compound & space group & case & theory & result \\
\hline
HfVGe & P4/nmm & - & rev-vdW-DF2 & N(E) within ~0.2 eV of E_F 0.420 states/eV per atom \\
monoclinic Sn3Se4 & C2/m, monoclinic & - & DFT (LDA) & N(E) within ~0.2 eV of E_F 0.407 states/eV per atom \\
YNiCuSi2 & I-4m2 & - & DFT-r2SCAN & N(E) within ~0.2 eV of E_F 0.366 states/eV per atom \\
monoclinic MoSi3C4(010) & Cm, monoclinic & 7.7 Å slab & MS-PBEl & N(E) within ~0.2 eV of E_F 0.301 states/eV per atom \\
monoclinic Pd2Cu2Sn(001) & C2/m, monoclinic & 13.6 Å slab & DFT-HSE06 & N(E) within ~0.2 eV of E_F 0.279 states/eV per atom \\
FeCoPd4 & P4/mmm & (110) surface, 7.6 Å film & GAM & N(E) within ~0.2 eV of E_F 1.150 states/eV per atom; spin polarization near the Fermi level -73.48 %; largest on-site spin moment 3.354 μB \\
Sc5CuZn4 & P4/mmm & (101) surface, 9.6 Å film & DFT-r2SCAN & N(E) within ~0.2 eV of E_F 0.862 states/eV per atom \\
tetragonal YIrPtSi2(100) & P4/nmm, tetragonal & 6.1 Å slab & r²SCAN+D3(BJ)-ATM & N(E) within ~0.2 eV of E_F 0.769 states/eV per atom \\